| Compound | Symmetry | Theory | Remark | Result |
|---|---|---|---|---|
| MgNbPt2 | P4/mmm | PET-OMat-S (machine-learned potential) | - | bulk modulus 158 GPa |
| Pd2AgSn2 | P3m1 | r²SCAN | - | bulk resistivity at room temperature 16 micro-ohm cm |
| Ru3As2 | P-3m1 | LDA | - | volume 15 Å³/atom |
| SnMoS3Te | P3m1 | r²SCAN+rVV10 | - | formation energy -0.5 eV/atom |
| SrAu2Ga intermetallic | R-3m | PBEsol | - | N(E) within ~0.2 eV of E_F 0.443 states/eV per atom; mean Fermi velocity ⟨v_F⟩ 7.864 10⁵ m/s; modulus of rigidity (Hill average) 24.25 GPa; polycrystalline Young's modulus (Hill) 64.32 GPa; Poisson's ratio (Voigt–Reuss–Hill average) 0.326; longitudinal wave velocity of the polycrystalline aggregate 3.084 km s⁻¹ |
| CsRbPdCuCl6 | I-4m2 | HISS | doubtful: the cell and its end members may not have kept one structure | excess enthalpy over a mechanical mixture of I4/mmm Cs2PdCuCl6 and I4/mmm Rb2PdCuCl6 -14.19 meV/atom |
| LiGeP | R3m | PBEsol | - | volume 18 Å³/atom |
| scandium indium yttrium nitride (Sc2InYN4) | P2/m | PBEsol | - | orientationally averaged effective hole mass (harmonic average) 0.400 mₑ; modulus of rigidity (Hill average) 125.5 GPa; polycrystalline Young's modulus (Hill) 308.5 GPa; Poisson's ratio (Voigt–Reuss–Hill average) 0.229; longitudinal wave velocity of the polycrystalline aggregate 7.782 km s⁻¹ |